Compound; Case; Method; Remark; Result
gaseous ScCp; name: (cyclopentadienyl)scandium; ωB97X-D3(BJ); -; "minimum Sc–C distance between central atom and ligand 2.401 Å; maximum Sc–C distance (central atom to ligand) 2.482 Å"
gaseous Sc(MeCp)3⁻; doublet, anion of: tris(methylcyclopentadienyl)scandium; ωB97X-D3(BJ); -; "minimum Sc–C distance between central atom and ligand 2.615 Å; maximum Sc–C distance (central atom to ligand) 2.634 Å; MeCp-Sc-MeCp angle 120 degrees"
gaseous Sc(vinyl)Cl2⁺; doublet, rearranged, cation of: dichloro(vinyl)scandium; ωB97X-D3(BJ); -; "distance between the closest pair of scandium and carbon atoms 2.382 Å; distance between the closest pair of scandium and chlorine atoms 2.209 Å"
gaseous [Sc(tBu)3]2; -; PBE0-D3(BJ); a species has a lower, rearranged form; "min. d(Sc-C) (central atom–ligand) 2.242 Å; longest center-to-ligand Sc-C distance 2.416 Å; q(Sc) of the central atom, IAO 1.22 e; atoms-in-molecules (AIM) charge of the central Sc atom 1.84 e; spacing between the two central atoms 3.178 Å"
gaseous ScCp2(SMe); -; PBE0-D3(BJ); -; "min. d(Sc-C) (central atom–ligand) 2.448 Å; longest center-to-ligand Sc-C distance 2.465 Å; distance from the central Sc to the ligand S atom 2.427 Å; q(Sc) of the central atom, IAO 1.21 e; atoms-in-molecules (AIM) charge of the central Sc atom 1.80 e"
gaseous [Sc(iBu)3]2; -; PBE0-D3(BJ); -; "min. d(Sc-C) (central atom–ligand) 2.184 Å; longest center-to-ligand Sc-C distance 2.348 Å; q(Sc) of the central atom, IAO 1.24 e; atoms-in-molecules (AIM) charge of the central Sc atom 1.86 e; spacing between the two central atoms 3.086 Å"
gaseous ScCp2(OH); -; PBE0-D3(BJ); -; "min. d(Sc-C) (central atom–ligand) 2.467 Å; longest center-to-ligand Sc-C distance 2.503 Å; distance from the central Sc to the ligand O atom 1.914 Å; q(Sc) of the central atom, IAO 1.36 e; atoms-in-molecules (AIM) charge of the central Sc atom 1.91 e"
gaseous Sc(MeCp)3; -; PBE0-D3(BJ); -; "min. d(Sc-C) (central atom–ligand) 2.497 Å; longest center-to-ligand Sc-C distance 2.649 Å; q(Sc) of the central atom, IAO 1.32 e; atoms-in-molecules (AIM) charge of the central Sc atom 1.82 e"